| crystal | space group | case | method | result |
|---|---|---|---|---|
| Cl4HgN2Ti2 | Pc | - | hybrid DFT (HSE06) | calculated smallest direct gap 1.58 eV |
| AuLi3O2 | Ibam | - | hybrid DFT (HSE06) | calculated smallest direct gap 2.27 eV |
| K2O7S2 | Imm2 | - | hybrid DFT (HSE06) | calculated smallest direct gap 7.07 eV |
| BeMn3O4 | P-43m | - | DFT (r2SCAN) | calculated smallest direct gap 1.23 eV |
| Au2O3 | Fdd2 | - | hybrid DFT (HSE06) | calculated smallest direct gap 2.86 eV |
| AsKS2 | Cc | - | hybrid DFT (HSE06) | calculated smallest direct gap 2.83 eV |
| tetragonal CsO4Re | I41/a | spin polarization neglected | DFT-PBE | calculated smallest direct gap 4.44 eV |
| Th(AsO4)Cl | C2/m | - | hybrid DFT (HSE06) | calculated smallest direct gap 5.67 eV |
| Ca(OH)Cl·H2O | Cm | - | r2SCAN+D3 | calculated smallest direct gap 5.64 eV |
| calcite-type GaBO3 | R-3c | - | hybrid DFT (HSE06) | calculated smallest direct gap 6.36 eV |
| HfLaN3 | Pmmn | - | hybrid DFT (HSE06) | calculated smallest direct gap 1.89 eV; crystallographic density Dx 8.24 g/cc |
| CCl2O3RbTl3 | Pm | - | hybrid DFT (HSE06) | calculated smallest direct gap 3.69 eV |